Simulation summary

crystal & symmetry & case & method & remark & result & observed \\
\hline
ramsdellite TiO2 & Pnma & Cu substituting for Ti, 1 in 8 & AK13 & - & calculated HOMO-LUMO gap 0.897 eV & - \\
ordered Hg₀.₄Zn₀.₆S₀.₄Te₀.₆ & Imm2 & - & SevenNet-0 (machine-learned potential) & - & formation energy -0.40 eV/atom & - \\
NiWO4 & P2/c & Al substituting for W, 25% Al & DFT-PBEsol & not the ground state & M_tot per cell 5 Bohr magnetons; highest spin moment of any atom 1.336 Bohr magnetons & - \\
HfIrAl₂ & Cmcm & - & r2SCAN+SOC & - & density of electronic states g(E) within roughly 0.2 eV on either side of the Fermi level 0.409 states/eV per atom & - \\
Cs4TlCl5 & I4 & (110) surface, 7.6 Å film & hybrid DFT (HSE06) & - & calculated bandgap 4.94 eV & - \\
Sc3CrS6 & R-3 & - & DFT (r2SCAN) & - & highest spin moment of any atom 2.833 Bohr magnetons & - \\
CaSb & P-62m & neutral interstitial calcium, 36-atom cell, Sb-rich growth conditions & DFT (LDA) & doubtful: it includes the strain energy of another functional's geometry & formation energy 0.27 eV & - \\
ordered Mg₀.₂₅Cd₀.₅Hg₀.₂₅Te & R3m & - & HISS & - & calculated bandgap 1.38 eV & - \\
KCuH2 & I-42d & - & DFT (r2SCAN) & - & unit cell dimension a 5.339 Å; unit-cell edge length c 7.486 Å & - \\
RaRhF₆ & R-3m & (11-20) surface, 3.8 Å thick film & DFT (r2SCAN) & - & highest spin moment of any atom 0.641 Bohr magnetons & - \\
BaSrUNiO₆ & F-43m & - & PBEsol+U & - & compression modulus 133 GPa & - \\
rutile HfO₂ & - & - & DFT (r2SCAN) & doubtful: two programs disagree under PBEsol & C33 488.2 GPa; Hill-averaged Poisson ratio 0.294 & HfO2 (phase not stated): Poisson's ratio = 0.2 \\
Hf4Bi2SbAs & P-3m1 & - & DFT (r2SCAN) & - & unit cell dimension a 4.027 Å; unit-cell edge length c 13.46 Å & - \\
IrRh₂Co₄Ni & I4/mmm & - & DFT (r2SCAN) & - & formation energy 0.01 eV/atom & - \\
Cu₄ZnAl & C2/m & - & r2SCAN+D3(BJ) & - & density of electronic states g(E) within roughly 0.2 eV on either side of the Fermi level 0.252 states/eV per atom & - \\
MnFe₄Al₃ & P4/mmm & (1 1 0) surface, 6.0 Å thick film & DFT-PBEsol & - & specific surface energy 2.58 J/m² & - \\
Sc₂Co₂Si & C2/c & (1 0 0) surface, 12.7 Å thick film & DFT (r2SCAN) & - & average nearest-neighbor distance 2.395 Å; extent of the slab's atomic coordinates along the surface normal 11.10 Å; smallest interatomic separation 2.236 Å & - \\
FeRhPd & P4/nmm & (1 1 0) surface, 5.7 Å thick film & HSE12 & - & calculated bandgap 0.00 eV & - \\
MgScCuZn & F-43m & (1 1 0) surface, 4.5 Å thick film & DFT-PBEsol & - & specific surface energy 1.29 J/m² & - \\
ordered In₀.₃₇₅Ga₀.₁₂₅Al₀.₅P & P3m1 & silicon substituting for gallium, 1/4 substitution & r2SCAN+D3(BJ) & - & ΔE_sub 1.51 eV & - \\
Bi & P6₃/mmc & (0001) surface, 10.4 Å thick film & DFT (r2SCAN) & - & WF 4.03 eV & Bi (R-3m): work function = 4.31 eV (298 K, photoelectric) \\
La₃Rh₂PtSn₃ & P-62m & (10-10) surface, 12.9 Å thick film & vdW-DF2 & - & WF 3.17 eV & - \\
MnFe₃Ni₂ & P4mm & - & DFT-PBEsol & - & C44 119.5 GPa; highest spin moment of any atom 3.047 Bohr magnetons & - \\
scheelite-type CaMoO₄ & I4₁/a & scandium substituting for calcium, 1/8 substitution & optB86b-vdW & doubtful: it includes the strain energy of another functional's geometry & ΔE_sub 0.70 eV & - \\
LaCoIrGe₂ & I-4m2 & (1 0 0) surface, 4.1 Å thick film & PBEsol+DMFT & - & largest local d moment surviving at long times in the paramagnet 0.432 Bohr magnetons; max. d-shell μ_inst 1.471 Bohr magnetons; effective mass enhancement 1.365 & - \\
Co₂AsTe₂ & P6₃/mmc & - & r2SCAN+D3(BJ) & - & density of electronic states g(E) within roughly 0.2 eV on either side of the Fermi level 0.461 states/eV per atom & - \\
Y₅Pd₄In & P4/mmm & strontium substituting for yttrium (14-fold site), 1/20 substitution & DFT-PBEsol & doubtful & ΔE_sub 0.61 eV & - \\
Y₆PdBi₂ & P-62m & (10-10) surface, 7.2 Å thick film & SOGGA & - & calculated bandgap 0.00 eV & - \\
V8Mo & I4/mmm & (100) surface, 13.4 Å film & hybrid DFT (HSE06) & - & density of electronic states g(E) within roughly 0.2 eV on either side of the Fermi level 0.821 states/eV per atom & - \\
YRhAl4Ge2 & R-3m & (11-20) surface, 8.2 Å film & optB88-vdW & doubtful: it includes the strain energy of another functional's geometry & specific surface energy 1.33 J/m² & - \\
Hf8Ni6CuAu & Cm & - & DFT (LDA) & doubtful: it includes the strain energy of another functional's geometry & formation energy -0.45 eV/atom & - \\
Ag₇Al₃ & P-1 & - & N12 & doubtful: it includes the strain energy of another functional's geometry & formation energy -0.04 eV/atom & - \\